Calculated properties

formula  system  method  remark  segregation energy from its most stable form, off the lattice sites beside an empty Co site, in bulk CoSi2 (negative if bound) [eV]
Mg on the Co site at the CSL interface between Si-terminated CoSi2(111) and N-terminated TaN(0001) in the WC structure  substituting for Co 0.6 Å from the interface plane, one solute atom per 0.86 nm², matched at 7:12 surface cells, rotated by 10.9°, TaN strained by -2.2% and -2.2%  r2SCAN  not checked against measurements; an idealized interface, with no sites tried inside the TaN; may depend strongly on the coverage; a lower structure may exist; the clean interface may be only metastable  -3.02